Simulation summary

Q: What does r2SCAN+rVV10 give for the reaction N-H* + HfCl4 → N-HfCl3* + HCl on amorphous Si3N4 with 4.3 × 10¹⁴ F/cm² and 4.3 × 10¹⁴ NH/cm² (1.16 nm² surface unit cell) (remark: its edge-sharing tetrahedra may be unusually reactive; one patch of a glass that a learned potential made; the slab has a lower form)?
A: The Hf-N distance of the bond formed in the reaction, in the product geometry is 1.97 Å.